Simulation summary

We ran DFT-LDA on bcc sodium (started as bcc) and found that its theoretical band gap is 0.00 eV. Experiment gives Na (Im-3m) a band gap of 0 eV (bcc, a metal, no gap).
When C4 Hf1 Nb3 (Pm-3m, no. 221) is calculated with GGA-PBEsol, the electronic DOS in a window of about ±0.4 eV centered on the Fermi energy is 0.324 states/eV per atom and the highest zone-center phonon frequency of the computed cell is 654.6 cm^-1.